First-principles data

According to LDA, the neutral V(Ga) defect in MgPd₂Ga (space group Fm-3m) (32-atom supercell, referenced to the pure elements) (remark: doubtful: it includes the strain energy of another functional's geometry) has a formation enthalpy of 2.42 eV.

At the HSE06 level, RuRhNi₂Cu₈ (space group I4/mmm) (remark: doubtful) shows an enthalpy of mixing ΔH_mix from the P4/mmm end members RhNiCu₄ and RuNiCu₄ of -47.02 meV/atom.

According to HSE06, NbMoCo₄ (space group R-3m) has a DOS near EF (about ±0.4 eV) of 0.520 states/eV per atom, a spin polarization near the Fermi level of 19.33 % and a highest spin moment of any atom of 2.019 Bohr magnetons.

According to HSE06, Rb substituting for Ba in BaMgSiS4 (space group P21/m) (1 in 4) has a theoretical largest energy gap near the Fermi level of 3.333 eV and a theoretical electronic gap between occupied and empty levels of 0.000 eV.

According to PBEsol, Mg₃La₄ (space group P2/m) has a lattice constant a of 6.086 Å, a b-axis lattice constant of 6.571 Å and a cell parameter along the c axis of 6.087 Å.

At the r²SCAN+SOC level, Ba₄CaTe₅ (space group R-3m) shows an electron effective mass of 0.38 m₀.

At the PBEsol level, the neutral V(Hf) defect (site 1 of 2) in Hf₃Zr₂CN₄ (space group C2/m) (simulation box of 30 atoms) shows an average outward displacement of the defect's nearest neighbors of 0.113 Å and a largest atomic shift in the host crystal of 0.126 Å.

At the PBEsol level, a neutral Ru vacancy in V5RuSi2 (space group P-4m2) (32-atom cell) shows a DOS near EF (about ±0.4 eV) of 0.781 states/eV per atom.

At the SevenNet-l3i5 (machine-learned potential) level, a neutral F vacancy in NaAlAsO4F (space group C2/c) (32-atom cell, from the pure elements) shows a formation enthalpy of 5.26 eV.

According to PBEsol, a (001) slab of SrMg₂Ag (space group Cmcm) (4.2 Å slab) has a workfunction of 2.98 eV.

According to r²SCAN, RaSrBr₄ (space group R-3m) has a lattice constant a of 5.433 Å and a cell parameter along the c axis of 26.38 Å.

According to HSE06+D3, Hf₃S₅Te (space group P31m) has a lattice constant a of 6.353 Å, a cell parameter along the c axis of 6.345 Å, a mass per unit volume of 6.165 g/cc, a mean nearest-neighbor separation of 2.564 Å and an average interlayer spacing of 6.345 Å.

According to HSE06, the Sc(Zr) defect in Zr₂MoB₆ (space group P6/mmm) (site fraction 1/12) (remark: doubtful: it includes the strain energy of another functional's geometry) has a substitution energy E_sub of -0.14 eV.

According to r²SCAN+D3(BJ), Ga substituting for Zn in Mg2CdZnO4 (space group P-4m2) (1 in 8) has a substitution energy E_sub of -0.56 eV.

According to WC, Ga substituting for Zn in Li2ZnSi (space group P-3m1) (1 in 18) has a DOS near EF (about ±0.4 eV) of 0.083 states/eV per atom.

At the SevenNet-0 (machine-learned potential) level, LaY₅Sn₃N₂ (space group Imm2) shows a shear modulus (VRH average) of 18.71 GPa, an aggregate Young's modulus Y (VRH) of 51.23 GPa, a maximum zone-centre vibrational frequency of the computational cell of 460.0 cm-1, an enthalpy of mixing ΔH_mix from the I4/mmm end members La₆Sn₃N₂ and Y₆Sn₃N₂ of 16.37 meV/atom, a ν (Hill average) of 0.369 and a polycrystalline longitudinal elastic wave velocity vl of 3.995 km s⁻¹.